| compound | space group | method | result |
|---|---|---|---|
| Mg3InSn4 | P4/mmm, no. 123 | DFT-r2SCAN | nearest neighbours (Mg–Sn) 3.16 Å; nearest neighbours (In–Sn) 3.28 Å |
| Tm2MoO6 | C2/c, no. 15 | DFT-r2SCAN | nearest neighbours (Mo–O) 1.78 Å; nearest neighbours (Tm–O) 2.13 Å |